{"formula": "free-standing (010) slab of polar orthorhombic (Pca21) ZrO2 with 6 cation layers", "case": "c as the polar axis, uptake of 1 NH3 per surface in a 27 Å² cell", "xc": "HSE06 on r²SCAN+rVV10 geometries", "remark": "not checked against measurements; sensitive to the arrangement of H; the k-mesh can miss a band edge", "ionisation energy (mean of both faces) [eV]": 6.19, "electron affinity (mean of both faces) [eV]": 0.85, "calculated band gap (counting any surface states) [eV]": 5.3}
{"formula": "free-standing HfO2 slab (parent phase: monoclinic P21/c, orientation: (100), cation layers: 6)", "case": "2 NH3 adsorbed on each surface per 27 Å² cell", "xc": "r²SCAN+rVV10", "remark": "not checked against measurements; sensitive to the arrangement of H; the k-mesh can miss a band edge", "ionisation energy (mean of both faces) [eV]": 4.50}
{"formula": "free-standing (101) slab of polar orthorhombic (Pca21) Hf0.5Zr0.5O2 with 10 cation layers", "case": "polar c axis, layer-by-layer Hf/Zr ordering, no adsorbates", "xc": "one-shot HSE06 on r²SCAN+rVV10 orbitals and geometries", "remark": "not checked against measurements; the k-mesh can miss a band edge", "ionisation energy (polarization's positive face) [eV]": 4.71, "ionisation energy (polarization's negative face) [eV]": 7.47, "electron affinity (polarization's positive face) [eV]": 1.45, "electron affinity (polarization's negative face) [eV]": 4.21, "calculated band gap (counting any surface states) [eV]": 3.3}
{"formula": "a free-standing (10-10) film of 6 cation layers cut from wurtzite (P63mc) ZnO", "case": "bare", "xc": "r²SCAN+rVV10", "remark": "not checked against measurements; the k-mesh can miss a band edge", "ionisation energy (mean of both faces) [eV]": 5.92, "electron affinity (mean of both faces) [eV]": 4.81, "calculated band gap (counting any surface states) [eV]": 1.1}